{"formula": "monoclinic ordered Sr0.75Ca0.25Al2", "sg": "Cm, monoclinic", "xc": "PBEsol", "density of electronic states g(E) within roughly 0.4 eV on either side of the Fermi level [states/eV per atom]": 0.500}
{"formula": "orthorhombic neptunium", "case": "(001) slab, 5.9 Å film", "xc": "r2SCAN", "surface formation energy [J m⁻²]": 2.42}
{"formula": "NbNi14Zn", "sg": "P4/mmm", "xc": "r2SCAN", "lattice constant a [Å]": 5.003, "c-axis length [Å]": 7.061}
{"formula": "rhombohedral YTi2Ni9", "sg": "R-3m, rhombohedral", "xc": "HSE06", "calculated energy gap [eV]": 0.00}
{"formula": "BaNb7O9", "sg": "P4/mmm", "case": "Bi substituting for Nb (site 3 of 3), 1 in 14", "xc": "HSE06", "substitution energy [eV]": 5.41}
{"formula": "monoclinic ordered In0.2Ga0.6Al0.2P", "sg": "Cm, monoclinic", "case": "(010) slab, 5.9 Å film", "xc": "HSE12", "E_vac − E_VBM [eV]": 6.07}
{"formula": "TaRhCoZn", "sg": "F-43m", "case": "(110) surface, 6.4 Å film", "xc": "PBEsol", "surface formation energy [J m⁻²]": 2.25}
{"formula": "stannite Cu2HgSnSe4", "case": "point defect Zn_{Cu}, 1 in 8", "xc": "LDA", "remark": "doubtful: it includes the strain energy of another functional's geometry", "substitution energy [eV]": -0.30}
{"formula": "Cs2TlMnCl6", "case": "(110)-oriented slab, about 8 Å thick (on the ordered crystal's own axes)", "xc": "LDA", "density of electronic states g(E) within roughly 0.2 eV on either side of the Fermi level [states/eV per atom]": 0.396, "spin polarisation near the Fermi level [%]": 100, "largest single-site spin moment (m_max) [μB]": 3.643}
{"formula": "MgSc2Zn", "sg": "Fm-3m", "case": "(110) surface, 4.8 Å film", "xc": "BEEF-vdW", "work function φ [eV]": 3.85}
{"formula": "Mg5VO6", "sg": "C2/m", "case": "F substituting for O (site 2 of 2), 1 in 18", "xc": "HSE06", "calculated maximum bandgap in the neighbourhood of the Fermi energy [eV]": 0.972, "calculated E_gap (HOMO-LUMO) [eV]": 0.972, "total magnetization of the cell [μB]": 10, "largest single-site spin moment (m_max) [μB]": 2.643}
{"formula": "AuCu3-type UPb3", "sg": "Pm-3m", "case": "Cd substituting for Pb, 1 in 24", "xc": "HSE06", "remark": "not the ground state", "density of electronic states g(E) within roughly 0.4 eV on either side of the Fermi level [states/eV per atom]": 0.474, "spin polarisation near the Fermi level [%]": 9.27, "total magnetization of the cell [μB]": 23.42, "largest single-site spin moment (m_max) [μB]": 2.724}